We ran PET-OMAD-S (machine-learned potential) on ScSi2NbTe8 (Cm, #8) and found that its B_0 is 30 GPa.
We ran revTPSS on the (110) surface of zinc-blende SiGe (F-43m) (3.9 Å film, hydrogen-capped) (remark: doubtful: it includes the strain energy of another functional's geometry) and found that its E_surf with the bulk solid and H2 molecules as reference states is 0.228 J m⁻².